Simulation summary

According to PBEsol, the band of the O-H stretch of OH bonded to Si (2 modes per cell) at the reacting site before the step O-H* + O-Ru(C5H5)* → (O)2Ru* + CpH (earlier: RuCp2 binds at O-H and loses Cp as CpH) on OH-terminated amorphous SiO<sub>2</sub> (4.1 OH nm⁻²) (slab model with a cell area of 1.5 nm²) (remark: not checked against measurements; one small patch, and a learned potential made the glass) has an IR band intensity per simulation cell (electric field along the surface normal) of 45 km/mol.